{"formula": "YbScSi2", "sg": "Amm2", "case": "under +0.75% of biaxial strain in the (100) plane (on the ordered crystal's own axes)", "xc": "GGA-PBE", "remark": "doubtful", "density of states within about 0.4 eV of the Fermi energy [states/eV per atom]": 0.566}
{"formula": "nickel(II) oxide", "case": "2D slab", "xc": "GGA-PBEsol", "density of states within about 0.4 eV of the Fermi energy [states/eV per atom]": 0.956, "spin polarization near the Fermi level [%]": -43.30, "maximum local spin moment [μB]": 0.838}
{"formula": "Hf4Sn3", "sg": "P6/mmm, No. 191", "xc": "DFT-LDA", "density of states within about 0.4 eV of the Fermi energy [states/eV per atom]": 0.618}
{"formula": "ordered TiSe0.5S0.5", "sg": "Imm2, No. 44", "xc": "GFN1-xTB (tight binding)", "density of states within about 0.4 eV of the Fermi energy [states/eV per atom]": 2.835}